Calculated properties

dried amorphous SiO<sub>2</sub> with 1.4 × 10¹⁴ free OH/cm² and strained, exposed surface Si, reaction SiH4 → SiH3* + H* (opening one of the surface's Si-O bonds), 1.45 nm² supercell | HSE06-D3(BJ)//r²SCAN+rVV10 (remark: r2SCAN+rVV10 missed its lab check on barriers; one patch of a glass that a learned potential made; the slab has a lower form) | activation barrier from the adsorbed state: 0.38 eV | apparent barrier (transition state vs. separated reactants): -0.03 eV
amorphous InGaZnO4 with 6.9 OH per nm², surface Zn atom (bonded to 4 O; 2.5 Å below the adsorbate-free surface's top heavy atom) beside intact adsorbed InCl3, coverage 0.86 per nm² | HSE06 ΔSCF on r²SCAN+rVV10 geometries (remark: its lab check passed, but had no case like this; one small patch, and a learned potential made the glass; the surface is metastable, as it has a lower form; partly dissociated, with a bond stretched by over 18%; its calibration, in a metal, may not carry over; a bond of the surface opens) | Zn 2p3/2 core ionization energy (relative to the vacuum level of the surface with no adsorbate, calibrated using one experimental peak): 1026.15 eV